DFT results

compound; symmetry; case; method; remark; result
NiAlSn intermetallic; I4mm, No. 107; -; GGA-PBEsol; -; "density of states within about 0.2 eV of the Fermi energy 0.529 states/eV per atom; average Fermi velocity 7.407 10⁵ m/s"
NiAu5Ag2 intermetallic; I4/mmm, No. 139; -; SevenNet-0 (machine-learned potential); -; bulk modulus B0 123 GPa
CaAu4In2Sn intermetallic; R-3m, No. 166; -; WC; -; density of states within about 0.2 eV of the Fermi energy 0.359 states/eV per atom
lanthanum phosphide (La2P); I4/mmm, No. 139; -; MACE-MPA-0 (machine-learned potential); without LO-TO splitting; highest Γ-point phonon frequency 222 cm^-1
ordered Bi2Te1.5S1.5; Cm, No. 8; -; HSE06+D3(BJ); doubtful: it includes the strain energy of another functional's geometry; formation energy -0.3 eV per atom
L12 Pt3Sn; Pm-3m, No. 221; +1% uniaxial strain along [111]; r2SCAN meta-GGA; -; "density of states within about 0.2 eV of the Fermi energy 0.287 states/eV per atom; average Fermi velocity 3.166 10⁵ m/s; energy relative to the unstrained structure 0.951 meV per atom; uniaxial stress (+ tensile, − compressive) 1.915 GPa"
ordered Hf0.5Zr1.5MoSi2; Amm2, No. 38; +2% biaxial strain in the (001) plane; r2SCAN meta-GGA; -; "density of states within about 0.2 eV of the Fermi energy 0.351 states/eV per atom; energy relative to the unstrained structure 13.74 meV per atom; average in-plane stress (tensile positive) 6.234 GPa"
nickel platinum aluminum silicide (Ni2Pt2Al5Si3); Fmm2, No. 42; -; r2SCAN meta-GGA; -; density of states within about 0.4 eV of the Fermi energy 0.306 states/eV per atom
V2Pd; Cmmm; -; BEEF-vdW; -; "density of states within about 0.4 eV of the Fermi energy 1.278 states/eV per atom; total energy with respect to the Fmmm-ordered phase 87.85 meV per atom"
ordered Mg0.25Cd0.75Te; Pc, No. 7; -; GGA-PBEsol; -; total energy with respect to the I-42m-ordered phase -0.309 meV per atom
BaPbBi2 intermetallic; Cmcm, No. 63; -; HSE06 hybrid DFT; -; density of states within about 0.2 eV of the Fermi energy 0.325 states/eV per atom
S4Se2Sn2W; P1, No. 1; Cm order; rVV10; -; average volume per atom 24 Å^3/atom
La2CdPtO6; R-3; -; DFT-LDA; -; calculated bandgap energy 1.8 eV
cinnabar-type CdTe; -; +2.4% shear strain between [11-20] and [0001]; r2SCAN meta-GGA; -; "median of the optical transition energies 3.678 eV; energy relative to the unstrained structure 1.091 meV per atom; shear stress 0.470 GPa"
ordered Hf0.5Ti0.5Rh3In2; Amm2, No. 38; -2% biaxial strain in the (001) plane; r2SCAN meta-GGA; -; "cell length a 6.667 Å; b 4.295 Å; c-axis length 13.45 Å; density 11.24 g/cm^3; average distance from each atom to its closest neighbor 2.694 Å; shortest center-to-vertex distance in the Rh coordination polyhedron 2.641 Å"
lanthanum nickel ruthenium germanide (LaNiRuGe2); P4/nmm, No. 129; -; r²SCAN-L; -; density of states within about 0.2 eV of the Fermi energy 0.551 states/eV per atom
tetragonal CsAuBr3 perovskite; I4/mmm; -1.6% biaxial strain in the (001) plane; r2SCAN meta-GGA; -; ε⊥ (normal to the (001) plane) 0.489 %
C3LuN6Sc; Cm, No. 8; -; r2SCAN meta-GGA; -; "density 4.444 g/cm^3; average distance from each atom to its closest neighbor 1.408 Å; cell length a 13.83 Å; b 3.605 Å; c-axis length 5.123 Å; β angle of the conventional unit cell 95.67 degrees"
ordered Al0.2In0.8Sb0.6As0.4; R3m, No. 160; -; GGA-PBEsol; -; formation energy -0.1 eV per atom
ordered TiBr2.5Cl0.5; Amm2, No. 38; -; rVV10; -; "Voigt–Reuss–Hill shear modulus 10.34 GPa; E_Hill 25.95 GPa; VRH Poisson's ratio 0.254; density of states within about 0.2 eV of the Fermi energy 0.799 states/eV per atom"
ordered In0.625Ga0.375P0.5As0.5; Cm, No. 8; +1.5% biaxial strain in the (010) plane, other dimensions held; SevenNet-0 (machine-learned potential); -; "energy relative to the unstrained structure 4.443 meV per atom; average in-plane stress (tensile positive) 1.788 GPa"
Fe5Pt4Ni intermetallic; P4/mmm, No. 123; -; GGA-PBEsol; -; "speed of sound (shear waves, polycrystal) 2.762 km s⁻¹; Debye temperature ΘD from the average sound velocity 390.7 K"
orthorhombic GeS; -; -; r2SCAN meta-GGA; doubtful: it includes the strain energy of another functional's geometry; energy relative to the rock-salt phase -105.8 meV per atom
CNTaTi3; Amm2, No. 38; -; vdW-DF2; -; density of states within about 0.2 eV of the Fermi energy 0.451 states/eV per atom
YNi3Si2; P6/mmm; -; vdW-DF-cx; -; density of states within about 0.2 eV of the Fermi energy 0.736 states/eV per atom
B1 NpSe; -; -; GGA-PBEsol; without LO-TO splitting; highest Γ-point phonon frequency 201 cm^-1
cobalt gallium oxide (CoGa2O6); Pnnm, No. 58; no spin; GGA-PBEsol; -; "density of states within about 0.4 eV of the Fermi energy 0.915 states/eV per atom; energy difference ΔE relative to the calculation started from ferromagnetic (FM) order 290.8 meV per Co atom"
CsVI6; F-43m; -; WC; -; magnetization M 0.1 μB per atom
CSiTiV; P-3m1, No. 164; -; HSE06 hybrid DFT; -; "C33 389.5 GPa; C44 191.2 GPa; VRH Poisson's ratio 0.223; aggregate compressional wave velocity VP 8.976 km s⁻¹; speed of sound (shear waves, polycrystal) 5.357 km s⁻¹; Debye temperature ΘD from the average sound velocity 775.9 K"
Cu2O3SeV; Cm, No. 8; -; rev-vdW-DF2; -; formation energy -1.2 eV per atom
Pt4S7Se3Ta; P3m1, No. 156; -; MS0; doubtful: it includes the strain energy of another functional's geometry; formation energy -0.5 eV per atom
Cu2MnO6Se; R3, No. 146; on the lattice of MnCu2TeO6; mBEEF; -; max. atomic spin moment ms 2.581 μB